DFT results

At the PBE0-D3(BJ)/SMD//B3LYP-D4 level, HF attack on SiH(NH2)2–NHSiH3 (molecular model of hydrogen-rich SiN_x or polysilazane) in water with cleavage of the Si–N bond (3 further explicit waters, etchant at 1 mol/L, associative path) (remark: this method missed its lab check) shows a ΔG of adduct intermediate IM4 with respect to the separate reactants at 25 °C of -26.5 kJ mol⁻¹, a Gibbs energy of the fifth transition state relative to the separated reactants (Si-N breaks and H transfer, 25 °C) of -12.6 kJ/mol and a product-complex free energy at 25 °C, referenced to the free reactants of -86.4 kJ mol⁻¹.

According to r2SCAN-D4/SMD//B3LYP-D4, hydrolysis of the Si–N bond in the silicon nitride cluster model Si(NH2)2F-NHSiH3 by water in aqueous solution (4 further explicit waters, in pure water, associative path) (remark: this method missed its lab check) has a ΔG of adduct intermediate IM4 with respect to the separate reactants at 25 °C of 14.7 kJ mol⁻¹, a free energy of intermediate 5 (adduct) at 25 °C with respect to the separated reactants of -1.6 kJ mol⁻¹, a ΔG(TS6, Si–N cleavage) vs. separated reactants at 25 °C of 9.3 kJ mol⁻¹ and a product-complex free energy at 25 °C, referenced to the free reactants of -73.6 kJ mol⁻¹.

According to PBE0-D3(BJ)/SMD//B3LYP-D4, the NH3-facilitated splitting of the Si–N linkage of Si(NH2)2F-NHSiH3 (a molecular model of silicon nitride) by water in aqueous media (3 further explicit waters, etchant at 1 mol/L, associative path) (remark: this method missed its lab check) has a ΔG of adduct intermediate IM4 with respect to the separate reactants at 25 °C of 13.2 kJ mol⁻¹, a relative free energy ΔG of the Si–N bond-breaking transition state TS5 at 25 °C (separated reactants taken as zero) of 26.4 kJ mol⁻¹ and a product-complex free energy at 25 °C, referenced to the free reactants of -39.5 kJ mol⁻¹.

At the LC-ωPBE-D3(BJ)/SMD//B3LYP-D4 level, the aqueous cleavage of the Si-N bond of Si(NH2)3-NH2 (a cluster model of silicon nitride) by water (helped by acetic acid) (3 further explicit waters, etchant at 1 mol/L, associative path) (remark: this method missed its lab check) shows a ΔG of adduct intermediate IM4 with respect to the separate reactants at 25 °C of -68.8 kJ mol⁻¹, a free energy of intermediate 5 (adduct) at 25 °C with respect to the separated reactants of -70.5 kJ mol⁻¹, a ΔG(isolated reactants → Si–N cleavage TS4) at 25 °C of -26.6 kJ mol⁻¹ and a product-complex free energy at 25 °C, referenced to the free reactants of -105.1 kJ mol⁻¹.

At the PBE0-D3(BJ)/SMD//B3LYP-D4 level, the aqueous-phase reaction of H3PO4, aided by H3O⁺, with the silicon nitride model compound Si(NH2)3-N(SiH3)2 to break the Si–N bond (3 further explicit waters, etchant at 1 mol/L, its parts already together, associative path) (remark: this method missed its lab check) shows a ΔG of adduct intermediate IM4 with respect to the separate reactants at 25 °C of -141.2 kJ mol⁻¹, a G(TS5) − G(separated reactants) at 25 °C for the step with 3 H transfers of -92.8 kJ mol⁻¹, a free energy of intermediate 5 (adduct) at 25 °C with respect to the separated reactants of -117.0 kJ mol⁻¹, a ΔG(TS6, Si–N cleavage) vs. separated reactants at 25 °C of -94.5 kJ mol⁻¹ and a product-complex free energy at 25 °C, referenced to the free reactants of -123.9 kJ mol⁻¹.

At the ωB97M-V/SMD//B3LYP-D4 level, the H3PO4-facilitated splitting of the Si–N linkage of Si(NHSiH3)(NH2)2-NHSiH3 (a molecular model of silicon nitride) by water in aqueous media (3 further explicit waters, etchant at 1 mol/L, associative path) (remark: this method missed its lab check) shows a ΔG of adduct intermediate IM4 with respect to the separate reactants at 25 °C of -13.1 kJ mol⁻¹, a free energy of intermediate 5 (adduct) at 25 °C with respect to the separated reactants of -25.4 kJ mol⁻¹, a ΔG(TS6, Si–N cleavage) vs. separated reactants at 25 °C of -17.2 kJ mol⁻¹ and a product-complex free energy at 25 °C, referenced to the free reactants of -71.8 kJ mol⁻¹.

According to PBE0-D3(BJ)/SMD//B3LYP-D4, aqueous Si-N acid hydrolysis of Si(NHSiH3)(NH2)2-NHSiH3 (SiN cluster model) with H3O⁺ (3 further explicit waters, etchant at 1 mol/L, associative path) (remark: this method missed its lab check) has a ΔG of adduct intermediate IM4 with respect to the separate reactants at 25 °C of -39.4 kJ mol⁻¹, a relative free energy ΔG of the Si–N bond-breaking transition state TS5 at 25 °C (separated reactants taken as zero) of -27.6 kJ mol⁻¹ and a product-complex free energy at 25 °C, referenced to the free reactants of -95.9 kJ mol⁻¹.

According to PBE0-D3(BJ)/SMD//B3LYP-D4, the aqueous cleavage of the Sn-O bond of Sn(CH3)(OH)2-OSn(OH)2CH3 (a cluster model of a tin-oxo resist) by two HF (3 further explicit waters, etchant at 1 mol/L, its parts already together, a path on which the metal first binds the new group) (remark: this method missed its lab check; includes the metal's uptake of water; the metal may hold too few waters; forms with a further bridge, which can be much lower, were left out) has a Gibbs energy of the fourth intermediate relative to the separated reactants (with the bond whole and a new group other than water on the metal, 25 °C) of -52.2 kJ/mol, a relative free energy ΔG of the Sn–O bond-breaking transition state TS5 at 25 °C (separated reactants taken as zero) of -27.7 kJ mol⁻¹ and a product-complex free energy at 25 °C, referenced to the free reactants of -45.1 kJ mol⁻¹.